DFT results

When ScNi₄Au in F4̄3m, No. 216 is calculated with DFT-r2SCAN, the N(E) within ~0.2 eV of EF is 0.939 states/eV per atom.

When ordered Si₀.₅Ge₀.₂₅Sn₀.₂₅ in R3m, No. 160 (+2.4% equibiaxial strain in (0001), other strain components zero) is calculated with r2SCAN-L, the N(E) within ~0.2 eV of EF is 0.028 states/eV per atom, the energy relative to the unstrained structure is 11.74 meV/atom and the mean in-plane stress σ∥ (positive = tensile) is 3.555 GPa.

When Co₃AsTe₄ in I4̄2m, No. 121 is calculated with rev-vdW-DF2+SOC, the N(E) within ~0.2 eV of EF is 1.325 states/eV per atom, the maximum local spin moment is 1.272 Bohr magnetons and the maximum absolute m_orb over all atomic sites is 0.163 Bohr magnetons.

We ran rSCAN on RuIn₂ in P4/mmm, No. 123 and found that its N(E) within ~0.2 eV of EF is 0.427 states/eV per atom and its mean Fermi velocity ⟨vF⟩ is 7.711 10⁵ m/s.

When ZrMoN in Pmn2₁, No. 31 (using the TiMoN cell parameters) is calculated with DFT-PBEsol, the N(E) within ~0.2 eV of EF is 0.477 states/eV per atom, the intraband plasma frequency ωp (isotropic average) is 5.033 eV and the ρ × λ (directional average) is 10.23 10⁻¹⁶ Ω m².

When Ba2IrAuN in P4/mmm is calculated with PBEsol+SOC, the N(E) within ~0.2 eV of EF is 0.402 states/eV per atom.

When LuRuSn in P4/nmm is calculated with DFT-PBEsol, the N(E) within ~0.2 eV of EF is 0.627 states/eV per atom, the GH is 32.91 GPa, the Hill-averaged Young's modulus is 88.70 GPa, the elastic stiffness constant C11 is 175.9 GPa, the elastic stiffness constant C12 is 68.92 GPa and the elastic stiffness constant C13 is 51.81 GPa.

When HfZrMoCo in P4mm, No. 99 (using the HfZrMoRh cell parameters) is calculated with DFT (LDA), the N(E) within ~0.2 eV of EF is 1.008 states/eV per atom, the mean Fermi velocity ⟨vF⟩ is 2.938 10⁵ m/s, the spin polarization ratio near the Fermi energy is -4.68 % and the maximum local spin moment is 0.180 Bohr magnetons.

We ran DFT-HSE06 on CaAgCdSi₂ in I4̄m2, No. 119 and found that its N(E) within ~0.2 eV of EF is 0.151 states/eV per atom.

When TiTaC in R3m, No. 160 is calculated with DFT-PBEsol, the N(E) within ~0.2 eV of EF is 0.666 states/eV per atom, the mean Fermi velocity ⟨vF⟩ is 3.639 10⁵ m/s, the GH is 45.43 GPa, the Hill-averaged Young's modulus is 126.6 GPa, the elastic stiffness constant C11 is 364.7 GPa and the elastic stiffness constant C12 is 137.8 GPa.

When PtCoNi2Si2 in P4mm is calculated with DFT-HSE06 (remark: doubtful: a missing or small moment may come from starting with too little spin, or none), the N(E) within ~0.2 eV of EF is 0.338 states/eV per atom.

We ran r2SCAN-L on hexagonal diamond Sn in P63/mmc and found that its N(E) within ~0.2 eV of EF is 0.037 states/eV per atom.

We ran DFT (LDA) on Au₃Ag₂ in C2/m, No. 12 (+2.4% (001) biaxial strain) and found that its N(E) within ~0.2 eV of EF is 0.259 states/eV per atom.

We ran DFT-HSE06 on MgAuSb in F-43m and found that its N(E) within ~0.2 eV of EF is 0.113 states/eV per atom.

When Ta₃Mo in P4/nmm, No. 129 is calculated with SCAN+rVV10, the N(E) within ~0.2 eV of EF is 1.085 states/eV per atom.

We ran rev-vdW-DF2 on Co3Ag2Cu in C2/m and found that its N(E) within ~0.2 eV of EF is 0.869 states/eV per atom, its spin polarization ratio near the Fermi energy is -62.40 % and its maximum local spin moment is 1.635 Bohr magnetons.

When Sc2BiO2 in I4/mmm (on the lattice of Y2BiO2) is calculated with PBEsol+SOC, the N(E) within ~0.2 eV of EF is 0.157 states/eV per atom.

We ran DFT-HSE06 on TiNbAl₄ in F4̄3m, No. 216 and found that its N(E) within ~0.2 eV of EF is 0.338 states/eV per atom.

When TaW in P2₁/m, No. 11 is calculated with TM, the N(E) within ~0.2 eV of EF is 0.800 states/eV per atom and the mean Fermi velocity ⟨vF⟩ is 5.245 10⁵ m/s.

When WIr₅ in Cmmm, No. 65 is calculated with DFT-PBEsol, the N(E) within ~0.2 eV of EF is 0.650 states/eV per atom, the GH is 230.6 GPa, the Hill-averaged Young's modulus is 574.5 GPa, the ν_VRH is 0.246, the polycrystalline longitudinal sound velocity is 5.550 km/s and the vt (polycrystal) is 3.222 km/s.

We ran WC on MnRhPtZn in F4̄3m, No. 216 and found that its N(E) within ~0.2 eV of EF is 0.558 states/eV per atom, its mean Fermi velocity ⟨vF⟩ is 2.610 10⁵ m/s, its spin polarization ratio near the Fermi energy is 64.43 % and its maximum local spin moment is 3.532 Bohr magnetons.

We ran DFT (LDA) on AlZn₃ in R3̄m, No. 166 (+3% equibiaxial strain in (0001), other strain components zero) and found that its N(E) within ~0.2 eV of EF is 0.294 states/eV per atom and its mean Fermi velocity ⟨vF⟩ is 13.96 10⁵ m/s.

We ran DFT-PBEsol on BaAu₃B₂ in P6/mmm, No. 191 and found that its N(E) within ~0.2 eV of EF is 0.374 states/eV per atom, its GH is 53.53 GPa, its Hill-averaged Young's modulus is 142.2 GPa, its elastic stiffness constant C11 is 202.0 GPa, its elastic stiffness constant C12 is 104.2 GPa and its elastic stiffness constant C13 is 103.2 GPa.

When YCo₂Si₂ in I4/mmm, No. 139 is calculated with DFT-PBEsol, the N(E) within ~0.2 eV of EF is 0.560 states/eV per atom.